First-principles data

crystal, symmetry, system, theory, remark, result
cubic Pb3SnCs4Br12, "Im-3m, #229", -, GGA-PBEsol, -, ΔE_f -1.40 eV per atom
trigonal MoW3Se5Te3, "P3m1, #156", "neutral W vacancy defect (next to 6 Te), 36-atom cell, chemical potentials of the pure elements", MACE-MPA-0 (machine-learned potential), doubtful: it includes the strain energy of another functional's geometry, formation energy E_f 1.12 eV
tetragonal Al2NiRu, "P4/mmm, #123", "(110)-oriented surface, 6.3 Å thin film", LDA, -, E_vac − E_F 5.06 eV
orthorhombic Ti3ZrO8, "C222, #21", "neutral O vacancy defect (site 3 of 3), 36-atom cell, chemical potentials of the pure elements", GGA-PBE, -, formation energy E_f 5.10 eV